First-principles data

According to r2SCAN on r2SCAN+rVV10 geometries, a free-standing (001) film of 6 cation layers cut from monoclinic (P21/c) ZrO2 (2×1 cell, bare, doped with 2 In for Zr and 1 O vacancy per 54 Å² cell, dopants in the middle layers) (remark: not checked against measurements; the doped film is only metastable) has a solution energy per In, taking up bixbyite In2O3 and giving off monoclinic ZrO2 of 0.933 eV per In and an abs. change in face-to-face E_vac offset (doped vs. undoped) of 0.31 eV.